Relaxed structures from a DFT study of the reaction Rh(CH2CHCH2)(CO)2* → Rh(CH2CHCH)(CO)2* + H* on Al/Rh-terminated RhAl(110) precovered with 2.0 CH3CH(CH2)CH3 per nm²

They can include metastable forms and reference structures, such as a clean host or a free molecule. Learned potentials proposed many of the starting structures, and made any amorphous part.

A slab (Al32C8H18Rh32), relaxed in rev-vdW-DF2 with the first 32 atoms held:
90
Lattice="10.3569 0 0 -3.4523 9.7646 0 0 0 25" pbc="T T F"
Rh 0.863 1.221 6
Al 3.452 1.221 6
Rh 6.042 1.221 6
Al 8.631 1.221 6
Al 0 3.662 6
Rh 2.589 3.662 6
Al 5.178 3.662 6
Rh 7.768 3.662 6
Rh -0.863 6.103 6
Al 1.726 6.103 6
Rh 4.315 6.103 6
Al 6.905 6.103 6
Al -1.726 8.544 6
Rh 0.863 8.544 6
Al 3.452 8.544 6
Rh 6.042 8.544 6
Al 0 0 8.114
Rh 2.589 0 8.114
Al 5.178 0 8.114
Rh 7.768 0 8.114
Rh -0.863 2.441 8.114
Al 1.726 2.441 8.114
Rh 4.315 2.441 8.114
Al 6.905 2.441 8.114
Al -1.726 4.882 8.114
Rh 0.863 4.882 8.114
Al 3.452 4.882 8.114
Rh 6.042 4.882 8.114
Rh -2.589 7.324 8.114
Al 0 7.324 8.114
Rh 2.589 7.324 8.114
Al 5.179 7.324 8.114
Rh 0.864 1.218 10.179
Al 3.455 1.221 10.245
Rh 6.043 1.224 10.186
Al 8.636 1.224 10.243
Rh 2.585 3.667 10.194
Rh 7.749 3.677 10.187
Rh -0.85 6.082 10.195
Rh 4.33 6.088 10.192
Al -1.731 8.541 10.242
Rh 0.857 8.548 10.18
Al 3.455 8.548 10.241
Rh 6.038 8.546 10.185
Al 0.001 3.666 10.267
Al 5.176 3.663 10.272
Al 1.726 6.106 10.262
Al 6.901 6.104 10.275
Rh 9.493 2.441 12.246
Rh -2.587 7.338 12.249
Rh 2.596 7.359 12.236
Rh 2.583 0.002 12.251
Rh 7.766 0.015 12.255
Rh 4.301 2.437 12.261
Al 5.179 0.004 12.42
Al 10.353 0.002 12.445
Al 1.71 2.434 12.367
Al 6.921 2.455 12.394
Rh 0.876 4.948 12.363
Al 3.425 4.888 12.416
Rh 6.015 4.885 12.399
Al 8.631 4.876 12.41
Al -0.018 7.346 12.391
Al 5.17 7.336 12.414
H 4.616 2.522 14.444
C 1.798 4.801 14.392
H 2.892 4.567 14.462
C 6.212 4.836 14.594
H 7.121 2.875 14.846
H 1.347 3.885 14.817
H 7.068 5.486 14.83
H 1.802 6.928 14.826
H 5.322 5.368 14.972
H -0.602 6.171 14.975
C 6.358 3.511 15.353
C 1.551 5.984 15.352
C 5.06 2.719 15.453
C 0.098 6.05 15.817
H 5.21 1.739 15.931
H 4.301 3.276 16.026
H -0.175 5.118 16.341
H 3.539 5.905 16.268
H -0.061 6.89 16.51
C 2.481 5.875 16.569
H 7.875 4.292 16.723
C 6.903 3.779 16.766
H 2.306 4.929 17.108
H 7.033 2.84 17.326
H 6.207 4.42 17.332
H 2.308 6.703 17.274
